DFT results

compound  space group  functional  bulk modulus [GPa]
BaBrI2K  P4/mmm  SevenNet-0 (machine-learned potential)  24
ordered Na0.5Li0.5NbO2  P-3m1  PET-MAD-S 1.6 (machine-learned potential)  136
C3MoTaV  P3m1  SevenNet-l3i5 (machine-learned potential)  306
Mg3PbS2Se2  Cmmm  PET-OMat-S (machine-learned potential)  60